| Compound | Case | Theory | Remark | Result |
|---|---|---|---|---|
| electron-impact polar dissociation of LuS gas to S⁻ + Lu⁺ | - | PBE0-D3(BJ)//ωB97X-D3(BJ) | not checked against measurements | thermochemical threshold energy at 0 K 8.74 eV |
| a-SiOC (9 at.% C, H-free, Si$_{42}$C$_{10}$O$_{64}$ supercell) | one NH3 molecule, transition state with closest guest–host pair H···O at 2.22 Å, in one cell's bottleneck, bounded by a ring of 9 Si plus 9 O and centred 2.38 Å from the nearest atom of the glass without the guest | r2SCAN+rVV10 | the glass is a bond-switching model; for the intact gas, which may also react with the glass | Bader charge of the molecule 0.01 e; longest bond length in the molecule 1.016 Å; largest displacement of an atom of the glass 0.32 Å; strain energy of the glass 0.22 eV |
| fifth transition state in the aqueous cleavage of the Si-N bond of Si(NH2)2(OH)-NHSiH3 (a cluster model of silicon nitride) by H2SO4 | 3 further explicit waters, etchant at 1 mol/L, its parts already together, associative path; at this point: Si-O forms | ωB97M-V/SMD//B3LYP-D4 | - | Si-N Wiberg bond order (bond to the leaving group) 0.53; intrinsic atomic orbital charge on the central Si 1.79 e; intrinsic atomic orbital charge on the leaving N -0.94 e; Si-O Wiberg bond order (forming bond) 0.11 |
| F⁻ + SbCl⁺ ion-pair channel of gas-phase SbFCl under electron impact | - | r2SCAN-D4//ωB97X-D3(BJ) | not checked against measurements | thermochemical threshold energy at 0 K 9.57 eV |